Computed values

Formula; System; Theory; Remark; Result
Si-H/NH-terminated β-Si3N4(0001) at 6.0 and 6.0 nm⁻² respectively; etch step (*N)2(*NH)SiH + HF(g) + HF(g) → (*N)2(*NH)SiF + HF(g) + H2(g) (HF replacing H, with a second HF as the proton's relay), supercell cross-section 1.50 nm²; r²SCAN+rVV10; -; interatomic distance between the newly bonded Si and F atoms in the product 1.61 angstrom
amorphous Si2N2O terminated with 1.7 NH2, 3.4 OH and 3.4 NH groups per nm²; "etch step (*NH)(*O)SiF2 + HF(g) + HF(g) → (*NH)SiF3 + *OH + HF(g) (HF breaking the Si-O back bond, with a second HF as the proton's relay; once the site has reacted with 1 HF), at the Si coordinated before reaction to two F (1.58, 1.60 Å), one O (1.62 Å) and one N (1.68 Å), the 1.62 Å bond breaking, 1.18 nm² cell"; r²SCAN+rVV10; "its edge-sharing tetrahedra may be unusually reactive; one patch of a glass that a learned potential made; one site of one small amorphous model; the surface is metastable, as it has a lower form"; "interatomic distance between the newly bonded Si and F atoms in the product 1.63 angstrom; interatomic distance between the newly bonded O and H atoms in the product 0.99 angstrom"
dimer-reconstructed Si(100)-(2×1) surface with each dimer atom capped by one F; "etch step F(g) → F (on its neighbour Si), with the surface's Si-Si parted (the first reaction of F• near the C-Si back bond of (*Si)2CF2; once the site has reacted with 1 F2; C in place of the reacting Si atom), 1.18 nm^2 surface supercell"; r²SCAN+rVV10; the path was followed in a higher electronic state; new silicon–fluorine bond length in the product 1.64 angstrom